a Mn1 Sb1 Ti1(100) slab (space group P4/nmm) (10.2 Å film) was studied in BLYP (remark: doubtful), where its net magnetic moment μ equals 0.15 μ_B/atom.

Within r²SCAN, nickel incorporated on the copper sublattice (Ni_Cu) (13-fold site) in Cu3 Ta1 (space group P4/mmm) (1 in 24) is found to have an electronic density of states near the Fermi level (within about 0.4 eV) of 0.567 states/eV per atom.